Computed values

hexagonal tripotassium antimonide by DFT (r2SCAN) → me* 0.17 m_e
NaMnH3 (Pm-3m) by DFT (PBE) (remark: not the ground state) → largest local magnetic moment (spin contribution) 3.683 μ_B